Simulation summary

[HSE06 hybrid DFT] AgZnScF6 in P-31c: calculated minimum direct band gap = 4.75 eV, calculated energy gap including spin-orbit interaction = 4.67 eV
[r2SCAN meta-GGA] FeNi₁₄Ru in Amm2: Fe magnetic moment = 3.09 μ_B, Ru magnetic moment = 1.09 μ_B
[r²SCAN+U] K₂AuPuO₆ in I4/mmm: 3p-projected electron count per K site in the occupied bands = 6.0, occupied K 3p band center relative to the valence band maximum = -12.30 eV, 5d-projected electron count per Au site in the occupied bands = 8.6, occupied Au 5d band center relative to the valence band maximum = -4.08 eV, 6d-projected electron count per Pu site in the occupied bands = 1.7, occupied Pu 6d band center relative to the valence band maximum = -3.86 eV
[r²SCAN+rVV10] YAlTe₃ in Ama2: avg. Bader charge (Y) = 1.86 e, avg. Bader charge (Al) = 1.97 e, avg. Bader charge (Te) = -1.28 e
[r2SCAN meta-GGA] Nb₇Pt in R3̄m: average volume of niobium atoms by Bader partitioning = 16.8 Å³, average volume of platinum atoms by Bader partitioning = 22.8 Å³
[r²SCAN+rVV10] Ca₃Ce₂ThP₆ in C2/m: avg. Bader charge (Ca) = 1.45 e, avg. Bader charge (Ce) = 1.72 e, avg. Bader charge (Th) = 2.07 e, avg. Bader charge (P) = -1.65 e
[r2SCAN meta-GGA] Y₅RuPd₂ in Pbam: plasma frequency = 1.99 eV, root-mean-square Fermi velocity = 2.52 ×10⁵ m/s, figure of merit ρ_0λ = 35.1 ×10⁻¹⁶ Ω m², ω_p,min = 1.56 eV, maximum plasma energy ħω_p = 2.47 eV, ρλ along the most favorable axis = 24.2 ×10⁻¹⁶ Ω m²
[r2SCAN meta-GGA] Co3SnTe5 in P2/m: calculated energy gap including spin-orbit interaction = 0.00 eV
[r²SCAN+U shifted to the HSE06 gap] FeP₃O₁₁ in C2/c: direct optical absorption onset E_onset at 1 μm⁻¹ = 4.05 eV, calculated offset of the absorption onset above the band gap = 0.01 eV, direct optical absorption onset E_onset at 10 μm⁻¹ = 4.87 eV, coefficient of direct absorption for 589 nm light = 0.00 per μm, photovoltaic efficiency limit of a 0.5 μm film from direct optical transitions = 0.0 %
[r2SCAN meta-GGA] Cu₆In in R3̄: plasma frequency = 7.79 eV, root-mean-square Fermi velocity = 9.83 ×10⁵ m/s, figure of merit ρ_0λ = 8.50 ×10⁻¹⁶ Ω m², ω_p,min = 7.18 eV, maximum plasma energy ħω_p = 8.08 eV, ρλ along the most favorable axis = 8.29 ×10⁻¹⁶ Ω m²
[r²SCAN+U] TlPuBr₅ in C2/c: atomic volume = 38.8 Å³ per atom
[r²SCAN+rVV10] NaSr₂AlAs₃ in C2/m: m_e*[100] = 0.17 m_0, electron effective mass along b = 0.84 m_0